DFT results

[r2SCAN with independent particles and HSE06's gap] thallium tantalum niobium oxide (Tl₂TaNbO₆) (R3): Abbe number = 22.7, spread of the onset of absorption between polarisations = 0.03 eV, electronic permittivity by independent particles = 3.92, limiting solar efficiency of a film 500 nm thick = 0.0 %, absorption coefficient at 589 nm = 0.00 per μm
[r2SCAN with independent particles and G0W0's gap] Hf8O15 (Imm2): Abbe number = 11.2, spread of the onset of absorption between polarisations = 0.49 eV, electronic permittivity by independent particles = 4.97, limiting solar efficiency of a film 500 nm thick = 6.9 %, absorption coefficient at 230 nm = 51.98 per μm
[r2SCAN with independent particles and HSE06's gap] sillenite Bi₁₂TiO₂₀: Abbe number = 19.2, spread of the onset of absorption between polarisations = 0.00 eV, electronic permittivity by independent particles = 5.33, limiting solar efficiency of a film 500 nm thick = 0.0 %, absorption coefficient at 589 nm = 0.00 per μm
[r2SCAN+rVV10 with independent particles and HSE06's gap] Ba2ZnTeO6 (R-3m): Abbe number = 40.7, spread of the onset of absorption between polarisations = 0.11 eV, electronic permittivity by independent particles = 3.77, limiting solar efficiency of a film 500 nm thick = 0.0 %, absorption coefficient at 589 nm = 0.00 per μm
[r2SCAN with independent particles and HSE06's gap] mercury molybdenum oxide (Hg₂MoO₄) (C2/c): Abbe number = 12.9, spread of the onset of absorption between polarisations = 0.21 eV, electronic permittivity by independent particles = 5.15, limiting solar efficiency of a film 500 nm thick = 0.7 %, absorption coefficient at 589 nm = 0.00 per μm
[r2SCAN with independent particles and HSE06's gap] cadmium hafnium oxide (Cd₂HfO₄) (Pnma): Abbe number = 25.8
[r2SCAN with independent particles and HSE06's gap] francium hydride (FrH) (P6₃/mmc): Abbe number = 12.2, spread of the onset of absorption between polarisations = 0.00 eV, electronic permittivity by independent particles = 2.75, limiting solar efficiency of a film 500 nm thick = 0.4 %, absorption coefficient at 589 nm = 0.00 per μm
[r2SCAN with independent particles and HSE06's gap] Li₂Tl₁₂TiNb₆O₂₄ (C2/m): Abbe number = 13.8, spread of the onset of absorption between polarisations = 0.25 eV, electronic permittivity by independent particles = 4.44, limiting solar efficiency of a film 500 nm thick = 1.6 %, absorption coefficient at 589 nm = 0.00 per μm
[r2SCAN with independent particles and HSE06's gap] Y5Si3N9 (Cmce): Abbe number = 17.9, spread of the onset of absorption between polarisations = 0.16 eV, electronic permittivity by independent particles = 5.83, limiting solar efficiency of a film 500 nm thick = 1.7 %, absorption coefficient at 589 nm = 0.00 per μm
[r2SCAN with independent particles and HSE06's gap] calcium thorium oxide (CaTh₂O₅) (P2₁/c): Abbe number = 42.0, spread of the onset of absorption between polarisations = 0.12 eV, electronic permittivity by independent particles = 4.04, absorption coefficient at 589 nm = 0.00 per μm
[r2SCAN with independent particles and HSE06's gap] Tl4CdNb2O8 (P-4): Abbe number = 13.6, limiting solar efficiency of a film 500 nm thick = 4.6 %
[r2SCAN with independent particles and HSE06's gap] Ca3Al2TiSi3O13F2 (P-1): Abbe number = 42.8, spread of the onset of absorption between polarisations = 0.17 eV, electronic permittivity by independent particles = 3.03, limiting solar efficiency of a film 500 nm thick = 0.0 %, absorption coefficient at 589 nm = 0.00 per μm